Calculated properties

Within r²SCAN, Mo₂RhCu [Pmmm] is found to have a resistivity at 300 K of 15.5 μΩ cm. Zr₂V₂W₃ [R-3m] was studied in r²SCAN, where its resistivity at 300 K equals 41.8 μΩ cm. Within r²SCAN, CaZn [Pm-3m] is found to have a resistivity at 300 K of 13.9 μΩ cm. Ta3MoW4 [Cmmm] was studied in GGA-PBEsol, where its resistivity at 300 K equals 4.1 μΩ cm. Within GGA-PBEsol, MgSi₄ [I4/m] is found to have a resistivity at 300 K of 13.3 μΩ cm. Within r²SCAN, SrBa [Pm-3m] (remark: doubtful: two programs disagree under PBEsol) is found to have a resistivity at 300 K of 42.4 μΩ cm. Co2Zn2Ge [P-3m1] was studied in r²SCAN, where its resistivity at 300 K equals 16.0 μΩ cm. Within r²SCAN, TaAu₃Zn₂ [P4/mmm] (lattice parameters set to TaCu₃Zn₂ values) is found to have a resistivity at 300 K of 6.0 μΩ cm.